We ran PBE+rVV10L on the neutral selenium vacancy (V_Se) (site 3 of 3) in monoclinic digallium triselenide (calculated in a cell of 30 atoms) and found that its computed maximum gap around the Fermi energy is 1.314 eV and its computed energy of the lowest unoccupied state relative to the highest occupied state is 1.314 eV. When undoped Ga2Se3 (β, Cc) is measured, the band gap is 1.98 eV (300 K, electrical).
When bismuth incorporated on the tellurium sublattice (Bi_Te) in ScAsSe2Te (R3m, rhombohedral) (1/7 substitution) is calculated with PBE+D3(BJ), the computed maximum gap around the Fermi energy is 0.318 eV and the computed energy of the lowest unoccupied state relative to the highest occupied state is 0.000 eV.
We ran HSE06@PBE on hexagonal lanthanum(III) oxide and found that its computed maximum gap around the Fermi energy is 5.621 eV and its computed energy of the lowest unoccupied state relative to the highest occupied state is 5.621 eV. In experiments on La2O3 (P-3m1), the band gap is 6.0 eV.
When BST 50/50 (I4mm, tetragonal) is calculated with DFT (PBEsol), the computed maximum gap around the Fermi energy is 1.846 eV and the computed energy of the lowest unoccupied state relative to the highest occupied state is 1.846 eV. Experiment gives Ba0.5Sr0.5TiO3 (alloy, Pm-3m) an optical gap of 3.05 eV (film, spin-coated at 5500 rpm on Si(100), annealed 850 C, reflectance Tauc plot).